First-principles data

1. LiAlTe₂ [#122]: HSE06 lattice thermal conductivity along the a axis at 300 K from the Boltzmann transport equation with HSE06 6.61 W/(m K), HSE06 phonon thermal conductivity in the b direction at 300 K from Boltzmann transport theory 6.61 W/(m K), phonon thermal conductivity along c at 300 K from Boltzmann transport calculations with the HSE06 hybrid functional 8.74 W/(m K), κ-weighted median phonon MFP (HSE06, BTE, 300 K) 137.0 nm, directionally averaged lattice thermal conductivity κL of the isotopically pure crystal at 300 K from the HSE06 phonon BTE 7.60 W/(m K), four-phonon scattering rate normalized to the total rate for heat-carrying phonons at 300 K (BTE at the HSE06 level) 15.2 %
2. Ca₄As₂O₉ [#165]: HSE06 lattice thermal conductivity along the a axis at 300 K from the Boltzmann transport equation with HSE06 2.41 W/(m K), HSE06 phonon thermal conductivity in the b direction at 300 K from Boltzmann transport theory 2.41 W/(m K), phonon thermal conductivity along c at 300 K from Boltzmann transport calculations with the HSE06 hybrid functional 2.69 W/(m K), κ-weighted median phonon MFP (HSE06, BTE, 300 K) 15.6 nm, directionally averaged lattice thermal conductivity κL of the isotopically pure crystal at 300 K from the HSE06 phonon BTE 2.53 W/(m K), four-phonon scattering rate normalized to the total rate for heat-carrying phonons at 300 K (BTE at the HSE06 level) 9.1 %